[DFT (PBE)] Sn2ZnSe3 (P-3m1) (remark: doubtful): D(E) averaged from about 0.2 eV below to about 0.2 eV above EF = 0.057 states/eV per atom